Sr₂Pd₆Sb (strontium palladium antimonide) (space group C2/m) was studied in r2SCAN meta-GGA, where its absorption cross section per unit volume of a small sphere in water from 400 to 700 nm equals 22 μm²/μm³ and its absorption cross section per unit volume of a small sphere in water from 700 to 1350 nm equals 6.6 μm²/μm³.
Within r2SCAN meta-GGA, the Ca-Ir-Zn-Sn compound CaIrZnSn (space group Cmc2₁) is found to have a formation energy from the elements of -0.53 eV per atom.